First-principles data

PBEsol gives an individual W atom on the (10-10) surface of Ru (remark: the same calculation in r2SCAN+rVV10 missed its lab check on barriers) an adatom migration barrier for hopping in the most favourable direction of 0.452 eV, an Ed (hopping, second easiest direction) of 1.397 eV and an Ea (exchange mechanism, adatom with surface atom) of 1.703 eV.

RPBE gives a single Cu adatom on Cu(100) at an Cl coverage of 0.25 ML (remark: not checked against measurements; the added element's arrangement is assumed) an adatom migration barrier for hopping in the most favourable direction of 0.350 eV.

PBEsol predicts that a single Cu adatom on Mo(110) with 0.25 ML Sb substituted into the top layer (remark: not checked against measurements; the added element's arrangement is assumed) has an adatom migration barrier for hopping in the most favourable direction of 0.680 eV and an Ea (exchange mechanism, adatom with surface atom) of 0.721 eV.